DFT-PBEsol gives TaTiSi2 (R-3m) a D$_{calc}$ of 7.253 g cm⁻³, an average nearest-neighbour interatomic distance of 2.526 Å, a cell length a of 3.573 Å, a c of 17.70 Å and a Ta-site bond length averaged over the 6 nearest neighbours of 2.558 Å.
DFT-PBE gives Sc$_{4}$InN$_{5}$ (Immm) (+0.8% biaxial strain in the (010) plane) a theoretical E$_{gap}$ of 0.57 eV.
GFN1-xTB (tight binding) predicts that Nb2W2S7Se (Pm) (remark: doubtful: this method may have relaxed the cell to another structure than the given one) has a density of electronic states g(E) within roughly 0.4 eV on either side of the Fermi level of 0.535 states/eV per atom.
optB88-vdW gives ZrGeSiO$_{6}$ (P2) a theoretical direct band gap of 4.393 eV.
SevenNet-l3i5 (machine-learned potential) gives Al$_{6}$As$_{2}$PSb$_{3}$ (P31m) a ΔE$_{f}$ of -0.31 eV/atom.
vdW-DF-cx predicts that spinel ZnAl$_{2}$S$_{4}$ has a wavenumber of the lowest-lying optical phonon at the Brillouin zone centre (negative if imaginary) of 112.6 1/cm.
PET-OMat-S (machine-learned potential) predicts that MgNiS$_{2}$ (Fd$\bar{3}$m) has a wavenumber of the lowest-lying optical phonon at the Brillouin zone centre (negative if imaginary) of 96.42 1/cm.
hybrid DFT (HSE06) gives LaYSc$_{2}$O$_{6}$ (Cm) (+2.25% uniaxial strain along [100], other dimensions held) a theoretical direct band gap of 4.904 eV.